Calculated properties

C18H10Cl2O2 (P-1)
functional: r2SCAN+rVV10
ΔE(VB1–VB2): 0.08 eV

C15H18O3S2 (Cc)
functional: r2SCAN+rVV10
ΔE(VB1–VB2): 0.00 eV

NaGa2I3 (I4/mmm)
functional: r2SCAN+rVV10
ΔE(VB1–VB2): 0.18 eV

BaN2Br2 (P-3m1)
functional: r2SCAN+rVV10
ΔE(VB1–VB2): 0.12 eV

ScAs3O9 (Cc)
functional: DFT-r2SCAN
ΔE(VB1–VB2): 0.00 eV

BaCaV2O7 (Pnma)
functional: DFT-r2SCAN
ΔE(VB1–VB2): 0.00 eV

BaTiO3 (P21/m)
functional: DFT-r2SCAN
ΔE(VB1–VB2): 0.01 eV

trirutile ZnTa2O6
functional: DFT-r2SCAN
ΔE(VB1–VB2): 0.20 eV

K4U3O8(AsO4)2 (P21/c)
functional: DFT-r2SCAN
ΔE(VB1–VB2): 0.00 eV

Rb2Ca2(SO4)3 (P213)
functional: DFT-r2SCAN
ΔE(VB1–VB2): 0.00 eV

Cu2InGaSe4 (I-4)
functional: DFT-r2SCAN
ΔE(VB1–VB2): 0.00 eV

Ge3N4 (I-43d)
functional: DFT-r2SCAN
ΔE(VB1–VB2): 0.00 eV

LiAg(NO3)2 (C2/c)
functional: DFT-r2SCAN
ΔE(VB1–VB2): 0.09 eV

FrPaS3 (Pm-3m)
functional: r2SCAN+rVV10
ΔE(VB1–VB2): 0.00 eV

LiAlTeSe (Cc)
functional: r2SCAN+rVV10
ΔE(VB1–VB2): 0.22 eV

thortveitite-type Mg2As2O7
functional: DFT-r2SCAN
ΔE(VB1–VB2): 0.11 eV